Measurements on RbI (Fm-3m) find an electron mass of 0.72 m_e (polaron mass, low temperature, cyclotron resonance). DFT-r2SCAN gives rock-salt RbI (Fm-3m, #225) a me* of 0.34 m_e.
WC gives layered LiCoO2 (R-3m) (-2% biaxial strain in the (10-10) plane) a me* of 1.52 m_e.
DFT-PBEsol gives LaYO3 (P3m1) (at 6 GPa) a me* of 0.98 m_e.
DFT-PBEsol gives ordered KMg0.5Zn0.5F3 (Fm-3m, #225) a me* of 0.52 m_e.